Tb4N2Te3 in No. 52 by r2SCAN+rVV10 -> mean Bader charge (Tb) 1.86 e, mean Bader charge (N) -1.78 e, mean Bader charge (Te) -1.29 e
C6H18CoHgN4Sb2Se5 in No. 2 by r2SCAN+rVV10 -> mean Bader charge (N) -1.14 e, mean Bader charge (H) 0.16 e, mean Bader charge (Hg) 0.38 e, mean Bader charge (Co) 1.13 e, mean Bader charge (Sb) 0.94 e, mean Bader charge (C) 0.32 e
Al12Sr in No. 139 by r2SCAN -> mean Bader charge (Sr) 1.29 e, mean Bader charge (Al) -0.11 e
CoMgB4 in No. 55 by r2SCAN -> mean Bader charge (Mg) 1.72 e, mean Bader charge (Co) 0.28 e, mean Bader charge (B) -0.50 e